First-principles data

We ran DFT (PBEsol) on Ta substituting for W in Al2WO6 (P42/mnm) (1 in 4) and found that its substitution energy is -0.62 eV.
When the LaAuN(100) surface (P4/nmm) (9.1 Å film) is calculated with r2SCAN meta-GGA, the surface energy is 1.32 J/m2.
When the TiTaO4(001) surface (P2/c) (5.0 Å film) is calculated with r²SCAN+SOC, the magnetic moment is 0.17 μB/atom.
When IrSn (P-3m1) is calculated with BLYP, the density of states within about 0.4 eV of the Fermi level is 0.418 states/eV per atom.
We ran PET-OMat-S (machine-learned potential) on VCoAs (Pnma) and found that its formation energy is -0.42 eV/atom.
We ran DFT-LDA on Cs2AlF5 (P4/mmm) and found that its shear modulus (Hill average) is 21.20 GPa, its Young's modulus (Hill average) is 53.85 GPa, its elastic constant C11 is 61.69 GPa, its elastic constant C12 is 9.54 GPa, its elastic constant C13 is 31.28 GPa and its elastic constant C33 is 115.9 GPa.
We ran r2SCAN meta-GGA on the (100) facet of magnesium sulfate (MgSO4) (I-4) (5.2 Å film) and found that its surface energy is 0.33 J/m2.
When NbSn2PtTe2Se6 (P-1) is calculated with DFT-LDA (remark: doubtful: it includes the strain energy of another functional's geometry), the formation energy is -0.35 eV/atom.
We ran DFT-LDA on a zinc dopant on an aluminum site (ZnAl) (site 2 of 4) in Al2TeSe (P3m1) (1 in 16) (remark: doubtful: it includes the strain energy of another functional's geometry) and found that its substitution energy is 0.85 eV.
When a neutral phosphorus interstitial (P_i) in Al6PAsSb4 (P1) (48-atom cell) is calculated with LAK, the theoretical widest gap near the Fermi level is 0.907 eV and the theoretical gap between filled and empty levels is 0.907 eV.
When a cadmium dopant on an aluminum site (CdAl) (next to 1 As and 3 P) in Al6P5As (C222) (1 in 24) is calculated with DFT (PBEsol), the substitution energy is 1.93 eV.
When TiTaSb (I4/mmm) is calculated with OFR2, the density of states within about 0.2 eV of the Fermi level is 0.616 states/eV per atom.